DFT results

[HSE06 hybrid DFT] NbNi2 (space group Fd-3m), Al_Ni defect, 1 in every 16 substituted: density of states within about 0.4 eV of the Fermi level = 0.954 states/eV per atom